| Crystal | Symmetry | Method | Remark | Conduction-band effective mass [m_e] |
|---|---|---|---|---|
| CuSbTe$_2$ | Pnma | HSE06 hybrid DFT | - | 0.32 |
| CsHBrI | Pm | PBEsol+D3(BJ) | - | 0.34 |
| K$_2$AuH$_5$ | I4mm | MGGAC | - | 0.73 |
| monoclinic ordered Rb0.2K0.8F | C2/m, no. 12 | HSE06 hybrid DFT | - | 0.53 |
| Sr$_2$La$_2$O$_2$Te$_3$ | C2/m | r2SCAN meta-GGA | - | 0.52 |
| ScAgSe2 | P-421m | DFT (PBEsol) | - | 0.72 |
| Rb$_2$ZnGeSe$_4$ | I-42m | r2SCAN+rVV10 | - | 0.51 |
| ZrGeO$_4$ | C2/m | r2SCAN meta-GGA | doubtful | 0.59 |
| ZrSnS$_4$ | I-4 | TASK | - | 0.68 |
| SnMoS$_2$Se$_2$ | P-6m2 | HSE06 hybrid DFT | - | 0.56 |
| GaAlTe3 | Cmc21 | r2SCAN+D3(BJ) | doubtful | 0.27 |
| B$_3$P$_2$N | P3m1 | DFT (PBEsol) | - | 0.47 |
| H$_2$HgF$_4$ | C2/m | r2SCAN+D3(BJ) | doubtful: two programs disagree under rVV10 | 0.65 |
| Zn3Se2Te | Imm2 | AM05 | - | 0.09 |
| NaHgI$_3$ | C2/m | r2SCAN+SOC | - | 0.35 |
| Cs2AgCl | P4/mmm | MGGAC | doubtful | 0.74 |
| Cd$_4$Zn$_4$S$_7$Se | P3m1 | r2SCAN meta-GGA | - | 0.16 |
| NaBaSrO6I | F-43m | mBJ | - | 0.66 |
| Fr$_2$AgSbBr$_2$Cl$_4$ | I4/mmm | DFT (PBEsol) | - | 0.32 |
| Cd$_2$Si$_2$P$_3$Sb | C2 | DFT-LDA | - | 0.20 |
| Al4PAs3 | I-42m | r2SCAN meta-GGA | - | 0.31 |
| SrCuO6I | P312 | HISS | - | 2.58 |
| Ba2SrBr6 | P-62m | PBEsol+D3 | - | 0.50 |
| BaTiF6 | Fm-3m | r2SCAN meta-GGA | doubtful | 5.57 |
| Ag2ZrF6 | P-31m | r2SCAN+D3(BJ)-ATM | - | 0.65 |
| KNO$_2$ | Amm2 | DFT (PBEsol) | - | 2.91 |
| cubic perovskite CsMgCl$_3$ | - | r2SCAN meta-GGA | - | 0.37 |
| chalcopyrite BeGeN$_2$ | - | r2SCAN meta-GGA | - | 0.37 |
| TlInSe$_2$O$_6$F$_2$ | Pm | HSE06 hybrid DFT | - | 0.59 |
| CsKMg$_2$SbAs | Imm2 | r2SCAN+SOC | - | 0.18 |
| MgZnBe$_2$Se$_4$ | I-4 | r2SCAN meta-GGA | - | 0.40 |
| SnPtO$_4$ | P2/m | DFT-LDA | - | 1.80 |